DFT results

With a collision-limit estimate on ωB97M-V//PBE0-D3(BJ), we obtain for the gas-phase reaction CrO2Cl2 → CrOCl2 + O (remark: not checked against measurements; unsure, as CCSD(T) disagrees) a log10 of an upper bound on the high-pressure rate constant in s⁻¹ (200 °C) of -17.6, a log10 of an upper bound on the high-pressure rate constant in s⁻¹ (300 °C) of -11.3 and a log10 of an upper bound on the high-pressure rate constant in s⁻¹ (400 °C) of -6.9. With a collision-limit estimate on r²SCAN-D4//PBE0-D3(BJ), we obtain for the gas-phase reaction ZnCl(OH) → Zn(OH) + Cl (remark: not checked against measurements) a log10 of an upper bound on the high-pressure rate constant in s⁻¹ (200 °C) of -31.3, a log10 of an upper bound on the high-pressure rate constant in s⁻¹ (300 °C) of -22.9 and a log10 of an upper bound on the high-pressure rate constant in s⁻¹ (400 °C) of -17.1. Calculations on the gas-phase reaction SF6 → SF5 + F with a collision-limit estimate on PBE0-D3(BJ) (remark: not checked against measurements) yield a log10 of an upper bound on the high-pressure rate constant in s⁻¹ (200 °C) of -25.8, a log10 of an upper bound on the high-pressure rate constant in s⁻¹ (300 °C) of -17.9 and a log10 of an upper bound on the high-pressure rate constant in s⁻¹ (400 °C) of -12.4. Calculations on the gas-phase reaction SiI(NMe2)3 → Si(NMe2)3 + I with a collision-limit estimate on ωB97M(2)//PBE0-D3(BJ) (remark: not checked against measurements) yield a log10 of an upper bound on the high-pressure rate constant in s⁻¹ (200 °C) of -21.2, a log10 of an upper bound on the high-pressure rate constant in s⁻¹ (300 °C) of -14.5 and a log10 of an upper bound on the high-pressure rate constant in s⁻¹ (400 °C) of -9.7. With a collision-limit estimate on ωB97M(2)//PBE0-D3(BJ), we obtain for the gas-phase reaction Fe(CO)4(thf) → Fe(CO)4 + THF (thf: tetrahydrofuran) (remark: not checked against measurements; far from the other functionals; a ground state's spin is unsure) a log10 of an upper bound on the high-pressure rate constant in s⁻¹ (200 °C) of 3.9, a log10 of an upper bound on the high-pressure rate constant in s⁻¹ (300 °C) of 6.7 and a log10 of an upper bound on the high-pressure rate constant in s⁻¹ (400 °C) of 8.6. With a collision-limit estimate on PBE0-D3(BJ), we obtain for the gas-phase reaction PCl2(SH) → PCl2 + SH (remark: not checked against measurements) a log10 of an upper bound on the high-pressure rate constant in s⁻¹ (200 °C) of -11.0, a log10 of an upper bound on the high-pressure rate constant in s⁻¹ (300 °C) of -6.1 and a log10 of an upper bound on the high-pressure rate constant in s⁻¹ (400 °C) of -2.6. Calculations on the gas-phase reaction MoCp(CO)2(NO) → MoCp(CO)2 + NO with a collision-limit estimate on r²SCAN-D4//PBE0-D3(BJ) (remark: not checked against measurements; a ground state's spin is unsure) yield a log10 of an upper bound on the high-pressure rate constant in s⁻¹ (200 °C) of -21.8, a log10 of an upper bound on the high-pressure rate constant in s⁻¹ (300 °C) of -14.6 and a log10 of an upper bound on the high-pressure rate constant in s⁻¹ (400 °C) of -9.6. Calculations on the gas-phase reaction BMe2(NHiPr) → BMe2 + NHiPr with a collision-limit estimate on CCSD(T)//PBE0-D3(BJ) (remark: not checked against measurements) yield a log10 of an upper bound on the high-pressure rate constant in s⁻¹ (200 °C) of -40.0, a log10 of an upper bound on the high-pressure rate constant in s⁻¹ (300 °C) of -29.4 and a log10 of an upper bound on the high-pressure rate constant in s⁻¹ (400 °C) of -21.9. With a collision-limit estimate on ωB97M(2)//PBE0-D3(BJ), we obtain for the gas-phase reaction AlCl2(dmae) → AlCl2 + dmae (dmae: 2-dimethylaminoethoxo) (remark: not checked against measurements) a log10 of an upper bound on the high-pressure rate constant in s⁻¹ (200 °C) of -45.6, a log10 of an upper bound on the high-pressure rate constant in s⁻¹ (300 °C) of -34.0 and a log10 of an upper bound on the high-pressure rate constant in s⁻¹ (400 °C) of -25.9. With a collision-limit estimate on ωB97M-V//PBE0-D3(BJ), we obtain for the gas-phase reaction BH2(iBu) → BH2 + iBu (remark: not checked against measurements) a log10 of an upper bound on the high-pressure rate constant in s⁻¹ (200 °C) of -29.7, a log10 of an upper bound on the high-pressure rate constant in s⁻¹ (300 °C) of -21.3 and a log10 of an upper bound on the high-pressure rate constant in s⁻¹ (400 °C) of -15.3. With a collision-limit estimate on PBE0-D3(BJ), we obtain for the gas-phase reaction Ta(NtBu)(NMe2)3 → Ta(NtBu)(NMe2)2 + NMe2 (remark: not checked against measurements) a log10 of an upper bound on the high-pressure rate constant in s⁻¹ (200 °C) of -19.8, a log10 of an upper bound on the high-pressure rate constant in s⁻¹ (300 °C) of -12.7 and a log10 of an upper bound on the high-pressure rate constant in s⁻¹ (400 °C) of -7.8. With a collision-limit estimate on r²SCAN-D4//PBE0-D3(BJ), we obtain for the gas-phase reaction TeEt2 → TeEt + Et (remark: not checked against measurements) a log10 of an upper bound on the high-pressure rate constant in s⁻¹ (200 °C) of -1.4, a log10 of an upper bound on the high-pressure rate constant in s⁻¹ (300 °C) of 2.3 and a log10 of an upper bound on the high-pressure rate constant in s⁻¹ (400 °C) of 4.9. Calculations on the gas-phase reaction VBr2 → VBr + Br with a collision-limit estimate on ωB97M(2)//PBE0-D3(BJ) (remark: not checked against measurements) yield a log10 of an upper bound on the high-pressure rate constant in s⁻¹ (200 °C) of -28.2, a log10 of an upper bound on the high-pressure rate constant in s⁻¹ (300 °C) of -20.3 and a log10 of an upper bound on the high-pressure rate constant in s⁻¹ (400 °C) of -14.8. With a collision-limit estimate on r²SCAN-D4//PBE0-D3(BJ), we obtain for the gas-phase reaction [Al(OH)3]2 → 2 Al(OH)3 (remark: not checked against measurements) a log10 of an upper bound on the high-pressure rate constant in s⁻¹ (200 °C) of -8.9, a log10 of an upper bound on the high-pressure rate constant in s⁻¹ (300 °C) of -4.2 and a log10 of an upper bound on the high-pressure rate constant in s⁻¹ (400 °C) of -0.9. With a collision-limit estimate on r²SCAN-D4//PBE0-D3(BJ), we obtain for the gas-phase reaction SnMe3(Me-amd) → SnMe3 + Me-amd (Me-amd: N,N'-dimethylacetamidinato) (remark: not checked against measurements) a log10 of an upper bound on the high-pressure rate constant in s⁻¹ (200 °C) of -11.2, a log10 of an upper bound on the high-pressure rate constant in s⁻¹ (300 °C) of -5.8 and a log10 of an upper bound on the high-pressure rate constant in s⁻¹ (400 °C) of -2.0. With a collision-limit estimate on PBE0-D3(BJ), we obtain for the gas-phase reaction WPhF5 → WF5 + Ph (remark: not checked against measurements) a log10 of an upper bound on the high-pressure rate constant in s⁻¹ (200 °C) of -6.3, a log10 of an upper bound on the high-pressure rate constant in s⁻¹ (300 °C) of -1.8 and a log10 of an upper bound on the high-pressure rate constant in s⁻¹ (400 °C) of 1.4. With a collision-limit estimate on r²SCAN-D4//PBE0-D3(BJ), we obtain for the gas-phase reaction MgCl(OH) → MgCl + OH (remark: not checked against measurements) a log10 of an upper bound on the high-pressure rate constant in s⁻¹ (200 °C) of -30.9, a log10 of an upper bound on the high-pressure rate constant in s⁻¹ (300 °C) of -22.6 and a log10 of an upper bound on the high-pressure rate constant in s⁻¹ (400 °C) of -16.8. Calculations on the gas-phase reaction GeCl3(NHtBu) → GeCl3 + NHtBu with a collision-limit estimate on ωB97M-V//PBE0-D3(BJ) (remark: not checked against measurements) yield a log10 of an upper bound on the high-pressure rate constant in s⁻¹ (200 °C) of -16.1, a log10 of an upper bound on the high-pressure rate constant in s⁻¹ (300 °C) of -9.8 and a log10 of an upper bound on the high-pressure rate constant in s⁻¹ (400 °C) of -5.3. With a collision-limit estimate on CCSD(T)//PBE0-D3(BJ), we obtain for the gas-phase reaction InCl3(NCMe) → InCl3 + MeCN (NCMe: acetonitrile) (remark: not checked against measurements) a log10 of an upper bound on the high-pressure rate constant in s⁻¹ (200 °C) of 7.1, a log10 of an upper bound on the high-pressure rate constant in s⁻¹ (300 °C) of 8.8 and a log10 of an upper bound on the high-pressure rate constant in s⁻¹ (400 °C) of 10.0. Calculations on the gas-phase reaction Fe(cod)(CO)3 → Fe(CO)3 + cod (cod: 1,5-cyclooctadiene) with a collision-limit estimate on CCSD(T)//PBE0-D3(BJ) (remark: not checked against measurements; a large T1 diagnostic) yield a log10 of an upper bound on the high-pressure rate constant in s⁻¹ (200 °C) of -9.0, a log10 of an upper bound on the high-pressure rate constant in s⁻¹ (300 °C) of -3.7 and a log10 of an upper bound on the high-pressure rate constant in s⁻¹ (400 °C) of 0.0. Calculations on the gas-phase reaction WF5(NiPr2) → WF5 + NiPr2 with a collision-limit estimate on PBE0-D3(BJ) (remark: not checked against measurements) yield a log10 of an upper bound on the high-pressure rate constant in s⁻¹ (200 °C) of -10.1, a log10 of an upper bound on the high-pressure rate constant in s⁻¹ (300 °C) of -4.7 and a log10 of an upper bound on the high-pressure rate constant in s⁻¹ (400 °C) of -1.0. Calculations on the gas-phase reaction BCl2(OEt) → BCl(OEt) + Cl with a collision-limit estimate on CCSD(T)//PBE0-D3(BJ) (remark: not checked against measurements) yield a log10 of an upper bound on the high-pressure rate constant in s⁻¹ (200 °C) of -37.3, a log10 of an upper bound on the high-pressure rate constant in s⁻¹ (300 °C) of -27.7 and a log10 of an upper bound on the high-pressure rate constant in s⁻¹ (400 °C) of -21.0. Calculations on the gas-phase reaction Sn(NMe2)(OiPr)3 → Sn(NMe2)(OiPr)2 + OiPr with a collision-limit estimate on ωB97M(2)//PBE0-D3(BJ) (remark: not checked against measurements) yield a log10 of an upper bound on the high-pressure rate constant in s⁻¹ (200 °C) of -14.4, a log10 of an upper bound on the high-pressure rate constant in s⁻¹ (300 °C) of -8.1 and a log10 of an upper bound on the high-pressure rate constant in s⁻¹ (400 °C) of -3.7. With a collision-limit estimate on r²SCAN-D4//PBE0-D3(BJ), we obtain for the gas-phase reaction V(NtBu)(NH2)3 → V(NtBu)(NH2)2 + NH2 (remark: not checked against measurements) a log10 of an upper bound on the high-pressure rate constant in s⁻¹ (200 °C) of -16.0, a log10 of an upper bound on the high-pressure rate constant in s⁻¹ (300 °C) of -9.9 and a log10 of an upper bound on the high-pressure rate constant in s⁻¹ (400 °C) of -5.6. Calculations on the gas-phase reaction VO(NMe2)3 → VO(NMe2)2 + NMe2 with a collision-limit estimate on r²SCAN-D4//PBE0-D3(BJ) (remark: not checked against measurements) yield a log10 of an upper bound on the high-pressure rate constant in s⁻¹ (200 °C) of -11.2, a log10 of an upper bound on the high-pressure rate constant in s⁻¹ (300 °C) of -5.7 and a log10 of an upper bound on the high-pressure rate constant in s⁻¹ (400 °C) of -1.9. Calculations on the gas-phase reaction MnF3 → MnF2 + F with a collision-limit estimate on CCSD(T)//PBE0-D3(BJ) (remark: not checked against measurements) yield a log10 of an upper bound on the high-pressure rate constant in s⁻¹ (200 °C) of -16.5, a log10 of an upper bound on the high-pressure rate constant in s⁻¹ (300 °C) of -10.9 and a log10 of an upper bound on the high-pressure rate constant in s⁻¹ (400 °C) of -6.9. With a collision-limit estimate on r²SCAN-D4//PBE0-D3(BJ), we obtain for the gas-phase reaction LiEt → Li + Et (remark: not checked against measurements) a log10 of an upper bound on the high-pressure rate constant in s⁻¹ (200 °C) of 1.2, a log10 of an upper bound on the high-pressure rate constant in s⁻¹ (300 °C) of 3.8 and a log10 of an upper bound on the high-pressure rate constant in s⁻¹ (400 °C) of 5.7. With a collision-limit estimate on PBE0-D3(BJ), we obtain for the gas-phase reaction Co(nacnac)2 → Co(nacnac) + nacnac (nacnac: N,N'-dimethyl-2,4-pentanediiminato) (remark: not checked against measurements) a log10 of an upper bound on the high-pressure rate constant in s⁻¹ (200 °C) of -25.9, a log10 of an upper bound on the high-pressure rate constant in s⁻¹ (300 °C) of -17.6 and a log10 of an upper bound on the high-pressure rate constant in s⁻¹ (400 °C) of -11.8. Calculations on the gas-phase reaction [MoBr4]2 → 2 MoBr4 with a collision-limit estimate on r²SCAN-D4//PBE0-D3(BJ) (remark: not checked against measurements; a ground state's spin is unsure; at the collision or kT/h limit) yield a log10 of an upper bound on the high-pressure rate constant in s⁻¹ (200 °C) of 13.0. Calculations on the gas-phase reaction BH2(nPr) → BH2 + nPr with a collision-limit estimate on ωB97M-V//PBE0-D3(BJ) (remark: not checked against measurements) yield a log10 of an upper bound on the high-pressure rate constant in s⁻¹ (200 °C) of -29.4, a log10 of an upper bound on the high-pressure rate constant in s⁻¹ (300 °C) of -21.0 and a log10 of an upper bound on the high-pressure rate constant in s⁻¹ (400 °C) of -15.1. Calculations on the gas-phase reaction ZnMe(OEt) → ZnMe + OEt with a collision-limit estimate on ωB97M(2)//PBE0-D3(BJ) (remark: not checked against measurements) yield a log10 of an upper bound on the high-pressure rate constant in s⁻¹ (200 °C) of -22.9, a log10 of an upper bound on the high-pressure rate constant in s⁻¹ (300 °C) of -15.7 and a log10 of an upper bound on the high-pressure rate constant in s⁻¹ (400 °C) of -10.6. Calculations on the gas-phase reaction GeCl3(hmds) → GeCl3 + hmds (hmds: bis(trimethylsilyl)amido) with a collision-limit estimate on PBE0-D3(BJ) (remark: not checked against measurements) yield a log10 of an upper bound on the high-pressure rate constant in s⁻¹ (200 °C) of -17.7, a log10 of an upper bound on the high-pressure rate constant in s⁻¹ (300 °C) of -10.9 and a log10 of an upper bound on the high-pressure rate constant in s⁻¹ (400 °C) of -6.1.